DFT results

Within GGA-PBEsol, TaRu3Ge2 [P4/mmm, no. 123] (-1.6% strain applied along the [001] axis) is found to have an average Poisson strain of 0.645 %.

Within HSE, Hg2Zn4S3Se3 [P3m1] (+2% uniaxial strain along [0001]) is found to have an average Poisson strain of -0.542 %.

Within r²SCAN, CsZn4P3 [P4/mmm, no. 123] (+1.2% strain applied along the [001] axis) is found to have an average Poisson strain of -0.191 %.

Within r²SCAN, AlBP2 [P3m1] (+1% uniaxial strain along [1-100]) is found to have an average Poisson strain of -0.164 %.

Within r²SCAN, palladium ditelluride [P-3m1, no. 164] (+1% strain applied along the [11-20] axis) is found to have an average Poisson strain of -0.359 %.

ordered AgCl0.75Br0.25 [I-42m, no. 121] (+1.5% strain applied along the [001] axis) was studied in r²SCAN, where its average Poisson strain equals -0.758 %.

hexagonal zirconium(II) oxide (+1.6% strain applied along the [1-100] axis) was studied in r²SCAN, where its average Poisson strain equals -0.382 %.

romarchite (stannous oxide) (-1% strain applied along the [110] axis) was studied in r2SCAN+D3(BJ), where its average Poisson strain equals 0.175 %.